MoSi2-type Au2Al (I4/mmm), +3% biaxial strain in the (110) plane
functional: DFT (r2SCAN)
lowest optical-branch frequency at the BZ center (negative for an imaginary mode): 54.67 cm-1

Ca2InSn (#123)
functional: hybrid DFT (HSE06)
lowest optical-branch frequency at the BZ center (negative for an imaginary mode): 42.05 cm-1

ZnIn4As4Se (#160)
functional: PET-MAD-S 1.6 (machine-learned potential)
formation energy per atom: -0.45 eV atom⁻¹

HfPt2 (#63)
functional: DFT (r2SCAN)
e-ph coupling constant: 0.574
electronic mean free path ℓ at 300 K: 5.230 nm

BaPbGe2O6 (#225)
functional: MACE-MPA-0 (machine-learned potential)
V/N: 12.3 Å3/atom

PbGe2 (#141)
functional: PET-MAD-S 1.6 (machine-learned potential)
bulk elastic modulus: 51 GPa

PtSSe (#156), P = 6 GPa
functional: rVV10
DOS within ~0.4 eV of E_F: 0.259 states/eV per atom

Sc2Te2Se (#9)
functional: DFT (r2SCAN)
remark: without LO-TO splitting
highest-frequency Γ mode without LO–TO splitting: 275 cm-1

Li2MgSnSe2Te2 (#5)
functional: DFT (r2SCAN)
average electron effective mass: 0.26 m_e

KTlBa2Br6 (#146)
functional: DFT (PBEsol)
V/N: 41.1 Å3/atom

InZn2 (#12)
functional: rMS-RPBEl
V/N: 18.3 Å3/atom

Ag2PbSnS2Se2 (#5)
functional: PET-MAD-S 1.6 (machine-learned potential)
formation energy per atom: -0.40 eV atom⁻¹

NbWRu6Si4 (#139), ε_[001] = -0.5%, uniaxial
functional: DFT (PBEsol)
V/N: 13.1 Å3/atom

Cd6HgSe3Te4 (#160)
functional: SevenNet-l3i5+D3(BJ) (machine-learned potential)
isotropic shear modulus μ (Hill approximation): 11.27 GPa
Young's modulus (Voigt–Reuss–Hill average): 30.99 GPa
single-crystal elastic constant C11: 60.86 GPa
single-crystal elastic constant C12: 34.79 GPa
single-crystal elastic constant C13: 29.15 GPa
single-crystal elastic constant C33: 64.27 GPa

MnAl2Te4 (I-42m)
functional: DFT (LDA)
total magnetic moment per atom: 0.00 Bohr magnetons per atom

V2In (I4/mmm)
functional: DFT (r2SCAN)
remark: without LO-TO splitting
highest-frequency Γ mode without LO–TO splitting: 303 cm-1

RbAu3Si (R3m)
functional: DFT (LDA)
single-crystal elastic constant C44: 14.16 GPa
ν_H: 0.394
longitudinal sound speed in the polycrystalline material: 3.090 km s⁻¹
transverse elastic wave velocity in the polycrystal: 1.295 km s⁻¹
Debye temperature Θ_D from the average sound velocity: 155.2 K

Rh2NiZn4 (I4/mmm)
functional: optB86b-vdW
V/N: 14.4 Å3/atom

Ba2SrZn3O6 (#5)
functional: HISS
average electron effective mass: 0.40 m_e

TaRhP (#189)
functional: WC
DOS within ~0.2 eV of E_F: 0.539 states/eV per atom

Zn6Se5Te (#156)
functional: hybrid DFT (HSE06)
calculated lowest direct bandgap: 1.476 eV

NbMnIrNi (Pmmm)
functional: PBEsol+SOC
total magnetic moment per atom: 0.61 Bohr magnetons per atom

Ti6BP2 (#189)
functional: MACE-MPA-0 (machine-learned potential)
isotropic shear modulus μ (Hill approximation): 95.03 GPa
Young's modulus (Voigt–Reuss–Hill average): 239.2 GPa
single-crystal elastic constant C11: 273.4 GPa
single-crystal elastic constant C12: 117.5 GPa
single-crystal elastic constant C13: 104.0 GPa
single-crystal elastic constant C33: 286.9 GPa

Hf2Mo2SSe5Te2 (#6)
functional: MS-B86bl
remark: doubtful: it includes the strain energy of another functional's geometry
formation energy per atom: -0.70 eV atom⁻¹

Al4SiGe3O14 (#166)
functional: r2SCAN+D3(BJ)
formation energy per atom: -2.37 eV atom⁻¹

Ba2LuPO6 (#225), (001) in-plane biaxial strain of +1.6%, no out-of-plane cell relaxation
functional: PBEsol+D3(BJ)
strain energy E_s: 7.508 meV per atom
direction-averaged in-plane stress σ_ip (positive for tension): 6.188 GPa

BaPdGe3 (#107)
functional: DFT (r2SCAN)
remark: without LO-TO splitting
highest-frequency Γ mode without LO–TO splitting: 202 cm-1

Cu3AsSe4 (#215)
functional: DFT (PBEsol)
DOS within ~0.2 eV of E_F: 0.412 states/eV per atom
isotropic shear modulus μ (Hill approximation): 20.78 GPa
Young's modulus (Voigt–Reuss–Hill average): 56.96 GPa
single-crystal elastic constant C11: 92.06 GPa
single-crystal elastic constant C12: 63.65 GPa
single-crystal elastic constant C44: 26.83 GPa
lab value: Cu3AsSe4 (I-42m): shear modulus = 25.2 GPa (298 K, ultrasound), Young's modulus = 70 GPa (298 K)

V2TiReS8 (#25)
functional: r2SCAN+D3(BJ)
V/N: 17.6 Å3/atom

zinc-blende SiGe (F-43m), at 1.5 GPa
functional: hybrid DFT (HSE06)
calculated lowest direct bandgap: 2.809 eV

Ag2HgGeS3Te (Cm), -1.5% biaxial strain in the (001) plane
functional: DFT (PBEsol)
V/N: 23.9 Å3/atom

L12 HfPt3 (Pm-3m)
functional: hybrid DFT (HSE06)
DOS within ~0.4 eV of E_F: 0.063 states/eV per atom
Γ-point frequency of the computational cell's topmost phonon branch: 180.7 cm-1